Computed values

S2TeY4 in R-3m, no. 166 was studied in r2SCAN+rVV10, where its states at the Fermi level equals 0.33 per eV per atom.

CaHfMg14 in P4/mmm, no. 123 was studied in DFT (r2SCAN), where its states at the Fermi level equals 0.48 per eV per atom.

WCoNi2 in I-4m2 was studied in DFT (r2SCAN), where its states at the Fermi level equals 0.61 per eV per atom.

Within DFT (r2SCAN), FeNi5V2 in Pbam, no. 55 is found to have a states at the Fermi level of 0.66 per eV per atom.

Within r2SCAN+rVV10, CuSb2Sr in P4/nmm, no. 129 is found to have a states at the Fermi level of 0.45 per eV per atom.

In4La9 in I4/m, no. 87 was studied in DFT (r2SCAN), where its states at the Fermi level equals 1.08 per eV per atom.

Within DFT (r2SCAN), Ge2SrZn2 in P4/nmm, no. 129 is found to have a states at the Fermi level of 0.22 per eV per atom.

Au2BiPd in F-43m, no. 216 was studied in DFT (r2SCAN), where its states at the Fermi level equals 0.24 per eV per atom.